First-principles data

trigonal SrLaIn2As3 in P3m1
functional: r2SCAN
cell volume per atom: 29 Å^3/atom